DFT results

Compound  Space group  Case  Method  Remark  ¹¹B Fermi contact term A_iso [MHz]  Dipolar hyperfine coupling T of ¹¹B (A∥ = a_iso + 2T) [MHz]  ¹¹B nuclear quadrupole coupling eQV_zz/h [MHz]  Atomic spin population (Voronoi partitioning) [electrons]
h-boron nitride  P6_3/mmc  vacant B site paired with a C-on-N substitution, at the measured lattice, charge -1, spin 1/2, about C1 symmetry, nucleus: B with 3 N at 1.42 to 1.47 Å, 2.4 Å from the atom with the most spin  DD-PBE0 on HSE06 geometries  a lower, rearranged state exists  0.53  1.67  3.71  0.029